compound	case	method	remark	result
W on Si's site near the interface of SiO2 on Si(001) (model 3)	1.4 Å into the amorphous SiO2 from interface 2, at a site bonded to 4 O	TASK	one site in one model; one charge is only metastable; not converged with the cell's size; the same calculation in HSE06 missed its lab check	Fermi energy relative to the Si VBM at which charge states +2 and +1 are equally stable -0.69 eV
V_O near an interface of HfO2/SiO2/Si(110)	1.9 Å into the amorphous SiO2 from interface 1, the upper (110) face of Si against SiO2, at a site bonded to 2 Si	DFT-HSE06	one site in one model; one charge is only metastable; the defect moves or rebonds away from this site; not converged with the cell's size; this method missed its lab check	Fermi energy relative to the Si VBM at which charge states +2 and 0 are equally stable -0.18 eV; thermodynamic transition level (+2/0), energy below the conduction band minimum of Si 1.30 eV; trap energy E_T − E_V for the +2/0 transition, with respect to the a-SiO2 valence band 3.43 eV; E_CBM(a-SiO2) − ε(+2/0) 4.05 eV; trap energy E_T − E_V for the +2/0 transition, with respect to the a-HfO2 valence band 2.68 eV; E_CBM(a-HfO2) − ε(+2/0) 2.88 eV